Q: What does PBEsol give for a two-dimensional crystal of Bi4 S9 Sb2?
A: The conduction band minimum below the vacuum level is 5.3 eV.

Task: estimate the PBEsol result for Ba1 Bi2 Mn2 (space group I4/mmm, No. 139) (cell parameters taken from BaMn2Sb2).
Answer: mean nearest-neighbour distance 2.866 Å and ⟨d⟩ from the Bi site to its 4 NNs 2.701 Å

Task: estimate the r2SCAN result for RuWO5 (space group Amm2) (-1.5% biaxial strain in the (100) plane).
Answer: DOS at EF 0.245 states/eV per atom

Q: What does SevenNet-0 (machine-learned potential) give for Al1 In1 O6 Sc2 (space group R3, No. 146)?
A: The GH is 75.97 GPa, the Hill-averaged Young's modulus is 199.1 GPa, the elastic constant C11 is 306.3 GPa, the elastic constant C12 is 151.4 GPa, the elastic constant C13 is 112.0 GPa and the elastic constant C33 is 237.0 GPa.

Q: What does PBE+D3(BJ) give for Mo3 Re1 S8 (space group Imm2, No. 44) ((001)-plane biaxial strain: +2%, cell clamped out of plane)?
A: The mean nearest-neighbour distance is 2.395 Å, the minimum first-shell distance around Re is 2.369 Å and the longest Re bond length in the first coordination shell is 2.409 Å.

Task: estimate the SevenNet-l3i5 (machine-learned potential) result for Hf2 La1 Na1 O6 (space group Amm2, No. 38) (input geometry with Cm symmetry).
Answer: cell volume per atom 14 Å³/atom

Q: What does GFN1-xTB (tight binding) give for Si7 Sn1 (space group P-43m, No. 215)?
A: The GH is 39.72 GPa, the Hill-averaged Young's modulus is 103.1 GPa, the elastic constant C11 is 124.7 GPa, the elastic constant C12 is 65.41 GPa and the elastic constant C44 is 48.33 GPa.

Task: estimate the PBE+U result for Eu1 In4 Mn1 (space group Pmma, No. 51).
Answer: ΔHf -0.1 eV atom⁻¹